BaCa2Au9 (R-3m, no. 166) was studied in r²SCAN, where its interband ε2 at 0.5 eV equals 107, its interband ε2 at 0.75 eV equals 66, its interband ε2 at 1 eV equals 39, its interband ε2 at 1.25 eV equals 27, its interband ε2 at 1.5 eV equals 17 and its interband ε2 at 2 eV equals 7.8. CaYbSbI (R3m) was studied in r2SCAN+rVV10, where its interband ε2 at 0.5 eV equals 5.5, its interband ε2 at 0.75 eV equals 3.7, its interband ε2 at 1 eV equals 3.4, its interband ε2 at 1.25 eV equals 2.1, its interband ε2 at 1.5 eV equals 2.0 and its interband ε2 at 2 eV equals 2.7. Within r²SCAN, Rh3Cu7 (C2/m, no. 12) is found to have an interband ε2 at 3 eV of 12 and an interband ε2 at 5 eV of 5.0. LaRhGa (Pnma, no. 62) was studied in r²SCAN, where its interband ε2 at 3 eV equals 15 and its interband ε2 at 5 eV equals 9.0. Hf2Ti3N4 (P-3m1, no. 164) was studied in r²SCAN, where its interband ε2 at 3 eV equals 8.6 and its interband ε2 at 5 eV equals 5.1. Within r²SCAN, Li2Au5Cd (I4/mmm, no. 139) is found to have an interband ε2 at 0.5 eV of 64, an interband ε2 at 0.75 eV of 34, an interband ε2 at 1 eV of 20, an interband ε2 at 1.25 eV of 12, an interband ε2 at 1.5 eV of 8.2 and an interband ε2 at 2 eV of 4.9. Sr3Pd2Ge4 (C2/m, no. 12) was studied in r²SCAN, where its interband ε2 at 3 eV equals 10 and its interband ε2 at 5 eV equals 5.2. Y8P3NS3 (R-3m, no. 166) was studied in r²SCAN, where its interband ε2 at 3 eV equals 6.9 and its interband ε2 at 5 eV equals 6.0. Zr3Ru2Rh (P4/mmm, no. 123) was studied in r²SCAN, where its interband ε2 at 0.5 eV equals 81, its interband ε2 at 0.75 eV equals 44, its interband ε2 at 1 eV equals 29, its interband ε2 at 1.25 eV equals 26, its interband ε2 at 1.5 eV equals 24 and its interband ε2 at 2 eV equals 17. Within r2SCAN+rVV10, Sn2AsSe (R-3m, no. 166) is found to have an interband ε2 at 0.5 eV of 11, an interband ε2 at 0.75 eV of 2.5, an interband ε2 at 1 eV of 1.0, an interband ε2 at 1.25 eV of 2.3, an interband ε2 at 1.5 eV of 17 and an interband ε2 at 2 eV of 60. HfTa2Se6 (C2/m, no. 12) was studied in r2SCAN+rVV10, where its interband ε2 at 0.5 eV equals 6.2, its interband ε2 at 0.75 eV equals 6.0, its interband ε2 at 1 eV equals 8.7, its interband ε2 at 1.25 eV equals 15, its interband ε2 at 1.5 eV equals 15 and its interband ε2 at 2 eV equals 8.9. Sc5NiPd2 (Pbam, no. 55) was studied in r²SCAN, where its interband ε2 at 0.5 eV equals 65, its interband ε2 at 0.75 eV equals 41, its interband ε2 at 1 eV equals 36, its interband ε2 at 1.25 eV equals 31, its interband ε2 at 1.5 eV equals 22 and its interband ε2 at 2 eV equals 14. Within r²SCAN, IrPd3B2 (C2/m, no. 12) is found to have an interband ε2 at 3 eV of 12 and an interband ε2 at 5 eV of 7.7. Within r²SCAN, MgAgAu (Cmcm) is found to have an interband ε2 at 0.5 eV of 43, an interband ε2 at 0.75 eV of 68, an interband ε2 at 1 eV of 52, an interband ε2 at 1.25 eV of 24, an interband ε2 at 1.5 eV of 14 and an interband ε2 at 2 eV of 8.6. Within r²SCAN, ScZrAl2 (Pmma) is found to have an interband ε2 at 3 eV of 14 and an interband ε2 at 5 eV of 8.6. Within r²SCAN, Nb14RhSn (Cmmm, no. 65) is found to have an interband ε2 at 0.5 eV of 154, an interband ε2 at 0.75 eV of 85, an interband ε2 at 1 eV of 56, an interband ε2 at 1.25 eV of 43, an interband ε2 at 1.5 eV of 35 and an interband ε2 at 2 eV of 25. Sc2HfN3 (P-3m1, no. 164) was studied in r²SCAN, where its interband ε2 at 3 eV equals 2.4 and its interband ε2 at 5 eV equals 5.8. Within r²SCAN, La2Pt4GaSn3 (P-4m2, no. 115) is found to have an interband ε2 at 3 eV of 7.4 and an interband ε2 at 5 eV of 7.7. Y2CuAu (P21/m) was studied in r²SCAN, where its interband ε2 at 3 eV equals 5.9 and its interband ε2 at 5 eV equals 4.1. Within r²SCAN, CaPd6Bi2 (P-3m1, no. 164) is found to have an interband ε2 at 3 eV of 10 and an interband ε2 at 5 eV of 6.3. Within r²SCAN, BaCuZnGa (R3m, no. 160) is found to have an interband ε2 at 0.5 eV of 41, an interband ε2 at 0.75 eV of 27, an interband ε2 at 1 eV of 39, an interband ε2 at 1.25 eV of 22, an interband ε2 at 1.5 eV of 17 and an interband ε2 at 2 eV of 13. Within r²SCAN, Ba2SrPd4Sn3 (P-4m2, no. 115) is found to have an interband ε2 at 3 eV of 9.0 and an interband ε2 at 5 eV of 5.3. Within r2SCAN+rVV10, In3Te2Se (I4/mmm, no. 139) is found to have an interband ε2 at 3 eV of 19 and an interband ε2 at 5 eV of 7.2. Within r²SCAN, Y3Pd3Ga2 (Cmcm) is found to have an interband ε2 at 0.5 eV of 93, an interband ε2 at 0.75 eV of 53, an interband ε2 at 1 eV of 42, an interband ε2 at 1.25 eV of 33, an interband ε2 at 1.5 eV of 25 and an interband ε2 at 2 eV of 13.